- LiNiMnO₄ (space group Imma): r²SCAN+U shear modulus 69 GPa, Young's modulus 177 GPa
- Ba₆Hf₃TaMoTcO₁₈ (space group Pm): DFT-r2SCAN shear modulus 106 GPa, Young's modulus 263 GPa
- GaRuO₄ (space group I4₁md): DFT-r2SCAN shear modulus 93 GPa, Young's modulus 246 GPa
- Fe₃VO₇ (space group R3m): r²SCAN+U shear modulus 46 GPa, Young's modulus 125 GPa
- Cs₂MgNbTe₄ (space group I-42m): DFT-r2SCAN shear modulus 9 GPa, Young's modulus 23 GPa
- Mn₃CuC (space group Pm-3m): DFT-r2SCAN shear modulus 78 GPa, Young's modulus 190 GPa
- CoSi (space group C2/m): DFT-r2SCAN shear modulus 118 GPa, Young's modulus 299 GPa
- Fe₂TiO₅ (space group Pm): r²SCAN+U shear modulus 23 GPa, Young's modulus 64 GPa
- Bi₂Se₃ (space group Fd-3m): r²SCAN+D4 shear modulus 3 GPa, Young's modulus 8 GPa [experiment: Bi2Se3 (R-3m): Young's modulus 70 GPa (360 nm film on c-plane sapphire, nanoindentation)]
- Mn₃N (space group P-4m2): DFT-r2SCAN shear modulus 28 GPa, Young's modulus 75 GPa
- MgSO3·5H2O (space group P-1): r²SCAN+rVV10 shear modulus 17 GPa, Young's modulus 45 GPa
- LiFe3Co3P4 (space group P-6m2): DFT-r2SCAN shear modulus 104 GPa, Young's modulus 261 GPa
- MnRhAl (space group P4/mmm): DFT-r2SCAN shear modulus 81 GPa, Young's modulus 204 GPa
- Al₃MoO₆ (space group R3): r²SCAN+U shear modulus 123 GPa, Young's modulus 314 GPa
- Mn₃IrAl (space group P2₁2₁2₁): DFT-r2SCAN shear modulus 77 GPa, Young's modulus 193 GPa
- MgCrRu₂ (space group Fm-3m): DFT-r2SCAN shear modulus 97 GPa, Young's modulus 254 GPa
- LiSc₂O₃ (space group Immm): DFT-r2SCAN shear modulus 111 GPa, Young's modulus 270 GPa
- Be2(BO3)(NO3) (space group P1): DFT-r2SCAN shear modulus 35 GPa, Young's modulus 91 GPa
- Mn₅SiO₁₂ (space group C2/m): r²SCAN+U shear modulus 135 GPa, Young's modulus 345 GPa
- IrN₂ (space group Pa-3): DFT-r2SCAN shear modulus 135 GPa, Young's modulus 355 GPa
- YCu₂ (space group P6/mmm): DFT-r2SCAN shear modulus 20.6 GPa, Young's modulus 57.2 GPa
- A15 Nb₃Te: DFT-r2SCAN shear modulus 93 GPa, Young's modulus 237 GPa
- NaMgScWO₆ (space group R3): DFT-r2SCAN shear modulus 69 GPa, Young's modulus 177 GPa
- Mo₃Mn₃C (space group Fd-3m): DFT-PBEsol shear modulus 139 GPa, Young's modulus 364 GPa